At the PBE0 level, C on O's site next to interstitial F in monoclinic ZrO2 (P21/c) (remark: C_O–F_i(-1) can rearrange into a lower defect; the host may rearrange around C_O–F_i(-1); C_O–F_i can rearrange into a lower defect) shows a (3-/-) charge transition level above the VBM of 4.14 eV. At the DFT-r2SCAN level, a neutral vacancy on the Ti sublattice (VTi) in TiW3 (Fm-3m, No. 225) (in the titanium-rich limit) shows an E_f of 3.76 eV. At the DFT-HSE06 level, Mg on Al's site in AlVO4 (I-4) (remark: further charges may be stable) shows a (-/0) charge transition level above the VBM of 0.90 eV and a (-/0) charge transition level below the CBM of 4.11 eV. At the DFT-r2SCAN level, a (011)-oriented SrZn2 surface (Imma, No. 74) (top layer Zn, then Zn and Sr) shows a mean in-plane tensile surface stress of 0.3 N/m. At the DFT-r2SCAN level, a (100)-oriented Ge3O4 surface (Pbam, No. 55) (top layer GeO, then O) shows a mean in-plane tensile surface stress of -1.2 N/m. According to DFT-HSE06, the complex formed by Sn incorporated on the In sublattice and F incorporated on the O sublattice (SnIn–FO) in indium gallium zinc oxide (InGaZnO4) (P2/m, No. 10) (ordered alloy structure) has a binding energy for E_F at the VBM (energy cost of separating the pair) of -0.55 eV, a binding energy for E_F at midgap (energy cost of separating the pair) of -0.55 eV, a binding energy for E_F at the CBM (energy cost of separating the pair) of -0.55 eV and a binding energy for neutral defects (energy cost of separating the pair) of -0.55 eV. In experiments on Mo2C (phase not stated), the work function is 4.74 eV. According to DFT-r2SCAN, the (100) face of molybdenum hemicarbide (Mo2C) (Pnnm, No. 58) (top layer C, then 2 Mo) has a WF of 5.32 eV. At the DFT-HSE06 level, a vacancy on the Ga sublattice (VGa) in GaAlN2 (P3m1, No. 156) shows a (-/0) charge transition level above the VBM of 1.72 eV, a (-/0) charge transition level below the CBM of 2.49 eV, a (2-/-) charge transition level above the VBM of 2.22 eV, a (2-/-) charge transition level below the CBM of 1.99 eV, a (3-/2-) charge transition level above the VBM of 2.76 eV and a (3-/2-) charge transition level below the CBM of 1.45 eV. According to r2SCAN with HSE06 band edges, Ge on As's site in GeAs2O4 (P21/c) (site 4e at 0.27 0.59 0.71, in the growth that favours it most) (remark: further charges may be stable) has a formation energy with the Fermi level at midgap of 0.55 eV. At the DFT-r2SCAN level, the (001) surface of L10 MnPd (P4/mmm) (ending in Pd over Mn) shows a WF of 4.58 eV. According to r2SCAN with HSE06 band edges, Sb incorporated on the Sn sublattice (SbSn) in MgBeSn2P4 (I-4, No. 82) (Wyckoff 2b, (x, y, z) = (0, 0, 0.5)) has a ZPL for capture of a valence-band hole (initial charge state 0) of 1.51 eV, an E_rel (h⁺ capture at q = 0) of 0.22 eV, a mean energy of the phonons coupled to hole capture by a centre of charge 0 of 35 meV, a lower limit on the Huang–Rhys factor for hole capture by a center of charge 0 of 6.1, a crossing-point barrier for nonradiative multiphonon hole capture by the center in charge state 0 of 1.91 eV and a PL peak position for radiative hole capture by the 0 charge state of 1.29 eV. At the DFT-r2SCAN level, a dilute Fe solute in ZrNiBi (F-43m) (remark: it replaces Bi; with a chemical potential of -0.38 eV for the replaced atom) shows an enthalpy of dissolution of the solute from its elemental form of -1.28 eV. According to DFT-r2SCAN, a random alloy of MoxV1−xB (x = 0.5) (Cmcm, No. 63) has an average volume per atom of 9.7 A^3/atom. According to DFT-r2SCAN, a dilute Bi solute in V8C7 (P4332, No. 212) (remark: it replaces V) has a solution energy at the solubility limit of 7.71 eV and a change in volume on solute incorporation of 11.4 Å³ per solute atom. At the r2SCAN+rVV10 with HSE06 band edges level, a vacancy on the N sublattice (VN) in C2H10N2O6P2Zn2 (P21/c, No. 14) shows a zero-phonon line (ZPL) for electron capture at q = 0 of 3.91 eV, a Franck–Condon shift for electron capture at charge 0 of 2.69 eV, a PL band maximum ħω_max for radiative capture of a CBM electron in charge state 0 of 1.22 eV and an emission FWHM at 300 K for electron capture in charge state 0 of 1.17 eV. According to DD-RSH-CAM, O vacancy in BaMg(CO3)2 (R-3) has a (+/2+) charge transition level above the VBM of 3.96 eV, a (+/2+) charge transition level below the CBM of 5.07 eV, a (0/+) charge transition level above the VBM of 4.52 eV, a (0/+) charge transition level below the CBM of 4.51 eV, a (-/0) charge transition level above the VBM of 7.57 eV and a (-/0) charge transition level below the CBM of 1.46 eV.